First-principles data

Q: What does DFT-LDA give for Sc$_4$Se$_3$Te$_3$ (#10)?
A: The theoretical electronic band gap is 0.24 eV.

Task: estimate the DFT (PBEsol) result for gallium aluminum antimonide (GaAl$_2$Sb$_3$) (#156) (+1.6% equibiaxial strain in (10$\bar{1}$0)).
Answer: volume per atom 29.7 Å^3/atom

Task: estimate the Tersoff (force field) result for GeSi3 (P2/m) (-1.6% biaxial strain in the (100) plane).
Answer: volume per atom 20.2 Å^3/atom

Task: estimate the MACE-MPA-0+D3(BJ) (machine-learned potential) result for yttrium tantalum niobium oxide (Y$_2$TaNbO$_8$) (#3) (under an applied pressure of 4 GPa).
Answer: volume per atom 12.1 Å^3/atom

Task: estimate the DFT (PBE) result for Ge4SSeTe2 (C2/m).
Answer: E$_{form}$ -0.12 eV/atom

Task: estimate the DFT (PBE) result for CuSe3 (P4/mmm).
Answer: E$_{form}$ 0.15 eV/atom

Task: estimate the LAK result for hafnium titanium nitride (HfTiN$_2$) (#123) (+1.5% equibiaxial strain in (001)).
Answer: electronic density of states near the Fermi level (within about 0.2 eV) 0.430 states/eV per atom, average Fermi velocity 7.123 10⁵ m/s and average in-plane normal stress (+ tensile, − compressive) 8.714 GPa

Task: estimate the DFT (PBEsol) result for InGaP2 (P3m1) (+2% uniaxial strain along [0001]).
Answer: mean strain normal to the load axis -0.414 %

Task: estimate the DFT (PBE) result for lead aluminum tantalum oxide (Pb$_2$AlTaO$_6$) (#123) (+1% (001) biaxial strain, out-of-plane dimension fixed) (remark: without LO-TO splitting).
Answer: maximum zone-center phonon frequency (no LO-TO splitting) 698 cm^-1

Q: What does WC give for barium gallium arsenide (BaGa$_2$As$_2$) (#14) (remark: doubtful: it includes the strain energy of another functional's geometry)?
A: The E$_{form}$ is -0.72 eV/atom.

Q: What does DFT (PBEsol) give for zirconium tantalum molybdenum silicide (ZrTa$_2$MoSi$_8$) (#21)?
A: The electronic density of states near the Fermi level (within about 0.4 eV) is 0.370 states/eV per atom.

Q: What does rigid-ion Morse (force field) give for GeSiO$_4$ (#5) (-2% equibiaxial strain in (001))?
A: The volume per atom is 16.7 Å^3/atom.